Relaxed structures from a DFT study of interstitial F in a stack of monoclinic HfO2(010) between TiN(001) electrodes with 3.7 more O per nm²

They can include metastable forms and reference structures, such as a clean host or a free molecule. Learned potentials proposed many of the starting structures, and made any amorphous part.

A periodic cell (FHf56N60O120Ti60), relaxed in r2SCAN:
297
Lattice="10.59 0 0 3.6134 10.0883 0 -0.6001 1.0899 30.2853" pbc="T T T"
N 5.94 9.674 0.031
N 4.675 1.228 0.069
N 11.156 2.077 0.088
N 7.03 2.902 0.058
N 2.94 3.759 0.058
N 9.401 4.566 0.113
N 5.314 5.443 0.146
N 11.808 6.202 0.066
N 7.673 7.103 0.088
N 3.551 7.942 0.062
N 10.022 8.746 0.097
Ti 8.777 0.35 1.878
N 6.722 0.805 2.065
Ti 4.683 1.197 2.124
N 2.613 1.643 2.101
Ti 11.109 2.071 2.138
N 9.092 2.501 2.066
Ti 7.04 2.901 2.15
N 4.983 3.311 2.102
N 11.467 4.152 2.113
Ti 9.414 4.577 2.141
N 7.357 5.005 2.138
N 3.252 5.828 2.107
Ti 11.79 6.234 2.141
N 9.729 6.672 2.11
N 5.628 7.539 2.088
Ti 3.563 7.946 2.148
N 12.082 8.352 2.113
N 7.984 9.209 2.124
Ti 5.926 9.629 2.127
N 3.856 10.053 2.108
Ti 2.921 3.732 2.164
Ti 5.31 5.44 2.179
Ti 7.689 7.112 2.179
Ti 10.034 8.819 2.158
F 8.511 0.84 3.836
Ti 4.979 3.337 4.246
Ti 5.656 7.496 4.246
N 3.668 7.762 4.155
Ti 12.048 8.204 4.204
Ti 3.988 10.037 4.228
Ti 6.55 0.848 4.308
N 4.633 1.231 4.261
Ti 2.654 1.672 4.279
N 11.123 2.026 4.271
Ti 9.116 2.695 4.283
N 7.03 2.921 4.263
N 2.932 3.739 4.26
Ti 11.48 4.143 4.283
N 9.414 4.63 4.272
Ti 7.338 5.008 4.303
N 5.304 5.414 4.27
Ti 3.261 5.784 4.296
N 11.779 6.219 4.277
Ti 9.681 6.638 4.282
N 7.667 7.103 4.266
N 10.075 8.795 4.279
Ti 7.992 9.194 4.287
N 5.945 9.616 4.266
N 13.058 9.451 5.136
Ti 3.458 8.092 6.295
N 6.754 0.784 6.441
Ti 4.685 1.222 6.39
N 2.625 1.643 6.441
Ti 0.552 2.065 6.414
Ti 7.042 2.874 6.371
N 4.978 3.323 6.407
Ti 2.924 3.735 6.362
Ti 9.412 4.546 6.393
N 7.347 4.987 6.442
Ti 5.284 5.447 6.362
N 3.234 5.885 6.431
Ti 11.774 6.265 6.422
N 9.705 6.665 6.444
Ti 7.667 7.105 6.362
N 5.592 7.542 6.393
Ti 10.05 8.779 6.418
N 7.98 9.208 6.446
Ti 5.922 9.605 6.41
N 9.099 2.458 6.452
N 11.469 4.171 6.454
Ti 8.791 0.413 6.576
N 4.003 10.144 6.636
N 11.958 8.248 6.683
N 2.937 3.771 8.42
N 7.64 7.074 8.398
N 3.568 7.977 8.441
N 4.665 1.228 8.479
N 0.589 2.112 8.543
N 7.024 2.871 8.467
N 9.417 4.544 8.504
N 5.293 5.425 8.459
N 11.742 6.255 8.518
N 9.991 8.765 8.534
N 5.959 9.61 8.479
N 8.801 0.364 8.553
Ti 6.732 0.853 8.601
Ti 2.612 1.623 8.571
Ti 11.534 4.228 8.645
Ti 7.298 4.899 8.598
Ti 3.278 5.942 8.569
Ti 9.635 6.6 8.592
Ti 8.002 9.239 8.599
Ti 3.871 9.953 8.649
Ti 9.199 2.503 8.721
Ti 4.881 3.341 8.667
Ti 5.709 7.508 8.662
Ti 11.992 8.315 8.736
O 4.796 3.287 10.466
O 7.296 4.512 10.508
O 3.226 6.37 10.479
O 9.258 6.641 10.484
O 5.808 7.57 10.475
O 8.164 9.327 10.545
O 6.98 0.924 10.602
O 2.396 1.506 10.561
O 9.414 2.271 10.625
O 1.255 4.241 10.559
O 3.654 9.873 10.627
O 11.728 8.553 10.667
Hf 0.769 2.456 11.46
Hf 6.386 2.732 11.46
Hf 4.207 8.028 11.498
Hf 9.791 8.36 11.464
Hf 12.407 10.464 11.651
Hf 7.099 10.475 11.909
Hf 2.549 5.26 12.017
Hf 8.062 5.634 11.987
O 5.044 1.512 12.566
O 10.246 1.437 12.824
O 4.11 6.537 12.829
O 5.634 9.161 12.802
O 9.537 6.823 12.862
O 7.65 1.713 13.016
O 1.118 3.932 13.008
O 6.509 4.105 12.986
O 9.074 4.294 13.045
O 2.96 9.04 12.99
O 10.967 9.278 12.963
O 2.274 1.59 13.132
O 3.742 4.086 13.11
O 8.326 9.159 13.074
O 12.141 6.511 13.2
O 6.833 6.608 13.199
Hf 5.226 5.389 14.032
Hf 10.536 5.444 14.042
Hf 9.705 10.521 14.044
Hf 4.386 10.404 14.051
Hf 2.547 3.152 14.521
Hf 7.9 3.226 14.463
Hf 7.042 8.192 14.474
Hf 12.309 8.211 14.463
O 6.214 2.123 15.165
O 5.369 7.114 15.206
O 0.911 2.016 15.257
O 10.691 7.119 15.254
O 3.153 9.554 15.523
O 5.832 9.579 15.528
O 8.482 9.601 15.541
O 1.361 4.542 15.574
O 4.023 4.531 15.576
O 9.323 4.536 15.553
O 6.677 4.564 15.581
O 11.11 9.616 15.553
O 3.573 2.037 15.856
O 8.828 2.064 15.861
O 2.704 7.102 15.868
O 8.008 7.119 15.875
Hf 10.521 3.137 16.622
Hf 5.24 3.157 16.626
Hf 4.386 8.171 16.614
Hf 9.689 8.209 16.622
Hf 7.091 10.456 17.047
Hf 2.628 5.42 17.059
Hf 7.931 5.425 17.066
Hf 12.374 10.468 17.057
O 5.176 1.437 17.745
O 10.446 1.439 17.768
O 4.323 6.485 17.766
O 9.619 6.496 17.769
O 1.192 4.034 18.094
O 6.494 4.038 18.097
O 5.651 9.078 18.072
O 10.949 9.085 18.088
O 3.843 4.021 18.166
O 9.134 4.031 18.169
O 2.999 9.069 18.157
O 8.296 9.072 18.157
O 2.525 1.444 18.49
O 7.82 1.452 18.499
O 6.974 6.492 18.496
O 12.275 6.487 18.506
Hf 5.27 5.413 19.21
Hf 10.562 5.421 19.209
Hf 4.43 10.457 19.197
Hf 9.726 10.469 19.205
Hf 2.56 3.158 19.631
Hf 7.863 3.164 19.644
Hf 7.024 8.203 19.63
Hf 12.319 8.2 19.64
O 0.85 2.087 20.329
O 6.141 2.106 20.316
O 5.315 7.13 20.336
O 10.608 7.138 20.336
O 3.99 4.553 20.672
O 9.292 4.552 20.684
O 3.161 9.586 20.672
O 5.799 9.583 20.733
O 8.446 9.594 20.659
O 11.097 9.595 20.743
O 1.342 4.538 20.755
O 6.643 4.549 20.754
O 3.484 2.101 21.086
O 8.813 2.094 21.078
O 2.671 7.126 21.081
O 7.966 7.137 21.074
Hf 5.2 3.168 21.784
Hf 10.506 3.155 21.789
Hf 4.365 8.19 21.78
Hf 9.662 8.206 21.786
Hf 2.605 5.411 22.231
Hf 7.906 5.448 22.235
Hf 7.057 10.464 22.203
Hf 12.371 10.475 22.218
O 5.149 1.448 22.873
O -0.124 1.462 22.964
O 4.298 6.488 22.962
O 9.596 6.515 22.963
O 1.184 4.01 23.289
O 3.819 4.005 23.299
O 6.472 4.059 23.283
O 9.136 4.062 23.326
O 2.982 9.083 23.298
O 5.619 9.055 23.261
O 8.268 9.083 23.261
O 10.945 9.071 23.262
O 7.818 1.49 23.609
O 1.613 6.509 23.6
O 6.937 6.512 23.649
O 2.496 1.398 23.694
Hf 9.732 10.482 24.316
Hf 5.265 5.417 24.368
Hf 10.579 5.421 24.373
Hf 4.399 10.393 24.38
Hf 2.592 3.093 24.808
Hf 7.879 3.185 24.794
Hf 12.325 8.208 24.81
Hf 7.064 8.253 24.822
O 6.148 2.116 25.407
O 5.46 7.016 25.633
O 10.73 7.138 25.631
O 8.537 9.555 25.724
O 0.975 1.848 25.808
O 3.971 4.462 25.768
O 9.358 4.568 25.849
O 3.197 9.351 25.812
O 1.334 4.363 25.882
O 5.759 9.536 25.88
O 11.147 9.755 25.86
O 2.744 6.81 25.988
O 8.19 7.104 26.017
O 6.686 4.475 26.071
O 8.885 2.113 26.153
O 3.544 2.032 26.332
Hf 4.226 7.984 26.833
Hf 9.763 8.408 26.823
Hf 5.186 3.084 26.911
Hf 10.495 3.197 27.169
Hf 8.087 5.581 27.298
Hf 2.544 5.234 27.371
Hf 5.79 10.902 27.453
Hf 8.13 0.996 27.656
O -0.453 1.265 28.209
O 6.357 1.96 28.162
O 1.769 2.73 28.243
O 11.185 5.09 28.21
O 8.74 3.797 28.267
O 4.186 4.311 28.299
O 5.022 9.043 28.338
O 11.153 9.253 28.288
O 7.456 10.353 28.344
O 6.528 6.07 28.37
O 3.077 6.947 28.359
O 9.097 7.266 28.355
N 8.174 1.43 30.097
Ti 10.955 5.265 30.1
Ti 7.455 10.276 30.141
Ti 6.146 1.923 30.206
Ti 1.99 2.715 30.209
Ti 8.512 3.654 30.21
Ti 4.371 4.382 30.235
Ti 6.657 6.119 30.164
Ti 2.707 6.981 30.224
Ti 9.082 7.694 30.209
Ti 5.048 8.674 30.219
Ti 3.23 11.13 30.217
Ti 11.442 9.345 30.26
